DFT results

With hybrid DFT (HSE06), we obtain for Ga2ScAlO6 in R3, no. 146 an energy of mixing from GaAlO3 and GaScO3 in the R3c structure of 16.08 meV/atom.